r²SCAN+rVV10 run on Cs3La3UTe8 (R-3m) finished: U magnetic moment = 2.16 μB
r2SCAN run on Ag4GaAl2 (P3m1) finished: CIELAB lightness L* = 89, a* = 1, CIELAB b* (+ yellow, − blue) = -1, chroma C* = 2
r2SCAN run on SrCuAs2 (P4/nmm) finished: interband imaginary permittivity ε″ at 3 eV = 5.9, interband imaginary permittivity ε″ at 5 eV = 7.6
r²SCAN+rVV10 run on La6AsP3S2 (C2/m) finished: reflectance at 450 nm = 28 %, reflectance at 550 nm = 28 %, reflectance at 633 nm = 25 %, reflectance at 650 nm = 24 %